Simulation summary

r2SCAN+U+rVV10 run on CuFeCl4 (space group C2221) finished: energy of formation = -1.0 eV per atom
PBE run on CuMnF6 (space group P-1) finished: energy of formation = -2.0 eV per atom
r2SCAN+U run on K2Co5O9 (space group C2/m) finished: energy of formation = -1.3 eV per atom
r2SCAN+rVV10 run on FeS (space group R3m) finished: energy of formation = -0.5 eV per atom [expt.: FeS (phase not stated): formation enthalpy = -101.7 kJ/mol, or -0.527 eV/atom (298 K)]
r2SCAN+D4 run on HClO3 (space group P1) finished: energy of formation = -0.1 eV per atom
r2SCAN run on Sr2MnFeSn2 (space group P4/nmm) finished: energy of formation = -0.4 eV per atom
r2SCAN run on K3Fe4S8 (space group C2) finished: energy of formation = -0.9 eV per atom
r2SCAN run on Rb4Au4CdTl (space group C2/m) finished: energy of formation = -0.2 eV per atom
r2SCAN run on Na8Ta2S9 (space group P-1) finished: energy of formation = -1.3 eV per atom
r2SCAN run on Li5AgNb4O8 (space group R-3m) finished: energy of formation = -2.3 eV per atom
r2SCAN run on MgAu3 (space group Pmmn) finished: energy of formation = -0.4 eV per atom
r2SCAN+rVV10 run on ZnSb (space group P4/nmm) finished: energy of formation = 0.1 eV per atom [expt.: ZnSb (rhombic, Pbca): formation enthalpy = -19 kJ/mol (298 K)]
r2SCAN+rVV10 run on TaTe (space group P4/nmm) finished: energy of formation = -0.1 eV per atom
r2SCAN+U run on K3Ti2F9 (space group Cm) finished: energy of formation = -3.4 eV per atom
r2SCAN+rVV10 run on Li4Rh2Cd3Sn (space group R3m) finished: energy of formation = -0.3 eV per atom
r2SCAN run on CaLaH5 (space group P4/mmm) finished: energy of formation = -0.7 eV per atom
PBE run on RbCaU2S4 (space group R-3m) finished: energy of formation = -1.5 eV per atom
r2SCAN run on SnNb3S6 (space group P-6m2) finished: energy of formation = -1.1 eV per atom
r2SCAN+U run on CoPtO3 (space group Fdd2) finished: energy of formation = -0.8 eV per atom
r2SCAN run on Ca5Pd9B2Bi2 (space group P-6m2) finished: energy of formation = -0.7 eV per atom
r2SCAN+rVV10 run on K (space group Im-3m) finished: energy of formation = 0.0 eV per atom
HSE06+D3 run on Hg3Xe (space group P63/mmc) finished: energy of formation = 0.2 eV per atom
r2SCAN run on Sm7Ag33In8 (space group R3m) finished: energy of formation = -0.2 eV per atom
r2SCAN run on BaTaWO6 (space group F-43m) finished: energy of formation = -2.9 eV per atom